According to r2SCAN, KInSe₂ (space group R3̄m, No. 166) has a Θ_D (elastic) of 235.7 K.